Computed values

Formula & Symmetry & Case & Theory & Remark & Result \\
\hline
orthorhombic SrIn$_2$O$_4$ (strontium indate) & Pnma & Y$_{Sr}$ defect & a hydrogen-like model (on r2SCAN's band mass) & a hydrogen-like estimate & E$_C$ − E$_D$ (HSE06) 0.02 eV; deepest defect transition level measured from the nearer of the VBM and CBM (HSE06) 0.02 eV \\
tetragonal MgGa$_2$GeN$_4$ & I-42m & Cd$_{i}$ defect & the study of a defect (r2SCAN, against HSE06's band edges) & - & defect formation energy (DFE) with E$_F$ at the center of the band gap, under defect-favoring growth conditions 4.67 eV; formation energy of the interstitial with the Fermi level at midgap, referenced to the pure element 4.67 eV \\
Si2S & Cmcm & - & r2SCAN+D4 & - & rigidity modulus 28 GPa; Young's modulus 67 GPa \\
orthorhombic Ti$_3$Nb$_2$B$_6$ & Cmmm & P$_{i}$ defect & r2SCAN & - & net spin moment change of the simulation cell after inserting one phosphorus atom 0.00 Bohr magnetons \\